| compound | case | theory | remark | result |
|---|---|---|---|---|
| aqueous-phase reaction of OH⁻ with Si(OH)3-SiH3 (Si cluster model) that breaks the Si-Si bond | no further explicit waters, etchant at 1 mol/L, associative path | ωB97M-V/SMD//B3LYP-D4 | this method missed its lab check; with so few waters the separated reactants lie too high, so the etchant seems too reactive | contribution of the gas-phase electronic energy to Δ‡G at T = 25 °C 21.6 kJ mol⁻¹; continuum solvation correction ΔΔG_solv to the free-energy barrier at 25 °C 26.1 kJ mol⁻¹; ZPE contribution to ΔG‡ at 25 °C -0.1 kJ mol⁻¹; thermal enthalpy correction to ΔG‡ (excluding ZPE) at 25 °C -3.6 kJ mol⁻¹; −TΔS‡ at 25 °C 8.7 kJ mol⁻¹ |
| the reaction N2H4* → 2 NH2* on Mo(110) precovered with 12.5 NH per nm² | 1.12 nm² cell | r²SCAN+rVV10//rev-vdW-DF2 | not checked against measurements | energy of reaction with all species adsorbed separately -2.51 eV |
| Al(CH3CH(CH2)CH3)2(CH2CHCH2) adsorbed on Al/Ni-terminated NiAl(110) | - | RPBE//rev-vdW-DF2 | the same calculation in rev-vdW-DF2 missed its lab check; some starts fell apart, so it may be short-lived | energy of adsorption (negative = exothermic) 0.26 eV; formation energy with Al(s), CH4(g) and H2(g) as reference states 10.40 eV |
| CHCHCHCHCH adsorbed on Rh(111) precovered with 4.0 CO per nm² | 1.01 nm² cell | rev-vdW-DF2 | - | smallest bond length between C of the adsorbate and Rh of the surface 2.02 Å; longest carbon-carbon bond length in the adsorbate 1.46 Å |